First-principles data

rorisite (CaFCl); HSE06 (remark: without LO-TO splitting); ω_max(Γ): 341 cm⁻¹
C2H8Cl2N4Te2Zn (P-1); rVV10 (remark: without LO-TO splitting); ω_max(Γ): 3538 cm⁻¹
PbBiAsS5 (P-1); PBEsol (remark: without LO-TO splitting); ω_max(Γ): 413 cm⁻¹
C4H5BrN2O (P-1), pressurized to 4 GPa; PET-MAD-S 1.6+D3(BJ) (machine-learned potential) (remark: without LO-TO splitting); ω_max(Γ): 3622 cm⁻¹